Computed values

Task: estimate the r²SCAN+rVV10 result for a B atom (bonded to 3 Cl, and to 3 Mo of the surface) of intact adsorbed BCl3 on bare Mo(110) (coverage 0.89 per nm²) (remark: at best metastable, as a reacted form is lower).
Answer: min. B-Cl bond distance 1.88 angstrom, longest B-Cl bond distance 1.89 angstrom, length of the shortest bond from boron to surface molybdenum 2.36 angstrom, largest B(adsorbate)–Mo(surface) bond distance 2.60 angstrom and perpendicular height above the outermost heavy atom of the adsorbate-free substrate 2.0 angstrom

Q: What does r²SCAN+rVV10 give for a B atom (in BCl2; bonded to 2 Cl, and to Si of the surface) of reacted BCl3 (split into BCl2 (on Si) and Cl (on Si)) on bare Si(100), with buckled dimers (p(2×2)) (coverage 0.85 per nm²) (remark: other products may be lower)?
A: The min. B-Cl bond distance is 1.74 angstrom, the longest B-Cl bond distance is 1.75 angstrom, the B(adsorbate)-Si(surface) bond distance is 2.00 angstrom and the perpendicular height above the outermost heavy atom of the adsorbate-free substrate is 1.5 angstrom.

Q: What does r²SCAN+rVV10 give for a B atom (in BCl2; bonded to 2 Cl, and to Ir of the surface) of reacted BCl3 (split into BCl2 (on Ir) and Cl (on Ir)) on adsorbate-free Ir(111) (θ = 0.98 nm⁻²) (remark: other products may be lower)?
A: The min. B-Cl bond distance is 1.75 angstrom, the longest B-Cl bond distance is 1.87 angstrom, the B(adsorbate)-Ir(surface) bond distance is 1.99 angstrom and the perpendicular height above the outermost heavy atom of the adsorbate-free substrate is 2.1 angstrom.

Task: estimate the r²SCAN+rVV10 result for a B atom (in BCl2; bonded to 2 Cl, and to O of the surface) of reacted BCl3 (split into BCl2 (on O) and Cl (on Si)) on amorphous SiO2 after drying, with 1.4 free OH/nm² and exposed, strained Si centers (θ = 0.69 nm⁻²) (remark: one small patch, and a learned potential made the glass; the surface is metastable, as it has a lower form; other products may be lower).
Answer: min. B-Cl bond distance 1.75 angstrom, longest B-Cl bond distance 1.77 angstrom, B(adsorbate)-O(surface) bond distance 1.33 angstrom and perpendicular height above the outermost heavy atom of the adsorbate-free substrate 0.1 angstrom